crystal & theory & remark & energy of the substitutional B above the most stable state of B there [eV] & energy of the interstitial B above the most stable state of B there [eV] \\
\hline
B diffusion in bulk fcc Rh & RPBE & the same calculation in r2SCAN missed its lab check & 1.25 & 0.00 \\
B GB diffusion in bcc Mo (along the Σ3(111)[1-10] STGB) & RPBE & the same calculation in r2SCAN missed its lab check & 0.68 & 0.00 \\
B solute diffusion in the bcc W lattice & RPBE & the same calculation in r2SCAN missed its lab check & 0.55 & 0.00 \\